DFT results

PET-OMat-S (machine-learned potential) predicts that Hf2RuRh (P4/mmm) (4 + 4 superlattice) has a volume of 17 Å³ per atom. BEEF-vdW gives Hf2O (P-3m1) a density of states within about 0.4 eV of the Fermi level of 0.256 states/eV per atom. PBEsol predicts that LiNbRuPb (F-43m) has a volume of 16 Å³ per atom. r2SCAN predicts that CdCoRhTa (I-4m2) (remark: doubtful: it includes the strain energy of another functional's geometry) has an energy of formation of -0.1 eV per atom.